Formula  Case  Theory  Remark  Initial-state Ga 1s binding-energy shift (relative to its element's mean in the defect-free film) [eV]  Initial-state Ga 1s binding-energy shift (relative to the same atom without the defect) [eV]
gallium zinc oxide (amorphous, 5 Ga per 1 Zn)  Ga atom (bonded to 3 O and 1 H; to 4 O without the defect; 1.73 Å from the defect) at an O vacancy holding two H (charge +2; as one H on metal and a hydroxyl; the missing O was bonded to 3 Ga; nearest metals Ga at 1.8 Å, Ga at 1.8 Å, Ga at 2.5 Å, Ga at 3.3 Å and Ga at 3.4 Å)  r2SCAN meta-GGA  not checked against measurements; a learned potential made the glass; without the cell's charged background, about 0.2 eV higher per unit of positive charge; with the core hole its sign may differ  0.97  0.84